DFT results

| formula | space group | functional | remark | result |
|---|---|---|---|---|
| LiYbCu2P2 | P-3m1 | PBEsol | - | ΔE(f → empty bands) in the Hubbard-I limit 6.6 eV |
| Li3Ge2Cl7 | P1 | PBEsol | without LO-TO splitting | highest-frequency Γ mode without LO–TO splitting 377 cm⁻¹ |
| Bi4Li2Na2K | Cm | r2SCAN+rVV10 | - | solar absorptance αs (flat surface) 57 %; localised surface plasmon Q factor (−ε1/ε2) for 555 nm light 0.04; 555 nm reflectivity 41 %; luminous transmittance in daylight (10 nm film) 42 %; variation of reflectance R with polarisation at 555 nm 45 points |
| Sn2CdBr6 | R-3m | r2SCAN+rVV10 | - | net magnetization 0.00 Bohr magnetons per atom |
| ordered SnTe0.5Se0.5 | Pmn21 | an independent-particle absorption spectrum (r2SCAN, shifted to G0W0's gap) | - | α(1064 nm) 0.00 per μm; birefringence (λ = 1064 nm) 0.494; n(1064 nm) 4.50; calculated optical absorption edge minus bandgap 0.43 eV |
| NH3OF4 | R3 | r2SCAN+rVV10 | - | density 1.40 g/cm³; decomposition energy ΔEd (compound minus competing phases) 39 meV/atom; cohesive energy 3.27 eV/atom |
| CaPb2Cl6 | P-62m | r2SCAN+rVV10 | - | net magnetization 0.00 Bohr magnetons per atom |
| AlTaO4 | Pbcn | HSE06 | - | calculated band gap 5.01 eV |
| ThV2O9Se | Pbcm | r2SCAN | - | net magnetization 0.00 Bohr magnetons per atom |
| claudetite II (As2O3) | P21/c | r2SCAN with independent particles and HSE06's gap, at 589 nm | - | birefringence Δn at 589 nm for a photon energy below the direct gap 0.068; index of refraction at λ = 589 nm (if hν is below the direct bandgap) 1.94 |
| Bi3SI7 | P3m1 | HSE06 | - | calculated band gap 2.57 eV |
| SnTi2SrO6 | R3m | an independent-particle absorption spectrum (r2SCAN, shifted to HSE06's gap) | - | birefringence (λ = 589 nm) 0.173; n(589 nm) 2.51; calculated optical absorption edge minus bandgap 0.31 eV |